crystal  symmetry  system  method  remark  result
Ca5Pd4Ag  P4/mmm  (101) face, 13.7 Å film  HSE  doubtful  electronic density of states near the Fermi level (within about 0.2 eV) 0.386 states/eV per atom
alpha-cristobalite SiO2  P41212  neutral Si vacancy, 24-atom cell  r²SCAN  -  strong optical absorption onset E_onset at 10 μm⁻¹ 1.714 eV; R(589 nm) 11.47 %; refractive index at a wavelength of 589 nm 1.615; imaginary part of the refractive index at 589 nm 0.677; refractive index at a wavelength of 193 nm 1.478; imaginary part of the refractive index at 193 nm 0.009
MgSc2Ir  P4/mmm  (110) face, 17.6 Å film  rev-vdW-DF2  -  theoretical E_gap 0.00 eV
Cu2InGa3Te8  F222  -  r²SCAN  -  mean In–neighbor distance (4 nearest neighbors) 2.775 Å
ZnInGaSe2Te2  C2  -  HSE  -  length of lattice vector a 8.324 Å; cell parameter along the b axis 11.46 Å; cell parameter along the c axis 6.013 Å; ρ 5.313 g/cm3; average nearest-neighbour interatomic distance 2.525 Å; mean Zn–neighbor distance (4 nearest neighbors) 2.583 Å
Mg2TaPt3  P4/mmm  (110) face, 8.1 Å film  MACE-MPA-0 (machine-learned potential)  -  surface energy 1.58 J/m^2
NiCu5  Amm2  (010) face, 7.5 Å film  HSE  -  WF 4.20 eV
CsAc2F7  Cmmm  (100) surface, 7.8 Å film  GGA-PBEsol  -  theoretical Eg^dir 5.712 eV
Lu2AlNbO7  Cm  -  RS-DDH  -  theoretical largest eigenvalue gap in the neighborhood of the Fermi level 6.954 eV; theoretical energy of the lowest unoccupied state relative to the highest occupied state 6.954 eV
Ta3IrRh2  P4/mmm  (101) face, 5.5 Å film  HSE  -  theoretical E_gap 0.00 eV
BaPtZnIn  R3m  (11-20) face, 6.7 Å film  r²SCAN  -  surface energy 0.72 J/m^2
NbWMo3  I4mm  (100) face, 7.9 Å film  GGA-PBEsol  -  electronic density of states near the Fermi level (within about 0.2 eV) 1.051 states/eV per atom
SnPt7Al4  Cm  middle pair  OFR2  doubtful: it includes the strain energy of another functional's geometry  energy of the pair relative to the two isolated defects 0.170 eV
CaAg8Zn4  C2/m  neutral vacant Zn site (VZn), 26-atom cell, from the pure elements  r2SCAN+D3(BJ)  -  formation enthalpy 1.01 eV
plumboselite (Pb3SeO5)  -  substitutional In impurity at the Se site (InSe), 1 in 4  DD-r2SCANH  doubtful  theoretical largest eigenvalue gap in the neighborhood of the Fermi level 1.927 eV
Ni4Cu3  I4/mmm  (100) face, 3.7 Å film  GGA-PBEsol  -  WF 4.58 eV